compound	space group	theory	result
Ag3PuCl6	R-3	r2SCAN+rVV10	atomic volume 25 Å3/atom
TiV2S6	C2/m	r2SCAN+rVV10	magnetic moment 0.2 μB per atom